DFT results

At the r2SCAN molecular dynamics level, the recoil ejection of HfF4 from the surface of fluorinated monoclinic HfO2(-111), with 18.3 F per nm², then modified (O replaced by 2 F: 2.3 per nm²) (kick along the outward normal to the group HfF4 as a whole with ligands that it shared with its neighbours, which has 3 Hf-F and 2 F-Hf bonds to the surface and whose Hf lies 1.52 Å below the highest atom, 1.31 nm² cell at 0 K) (remark: not checked against measurements; may be off, as the trajectory didn't conserve energy well) shows a kinetic energy left in the outward centre-of-mass motion of HfF4 once free of the surface, estimated for a recoil of 10.42 eV of 0.18 eV.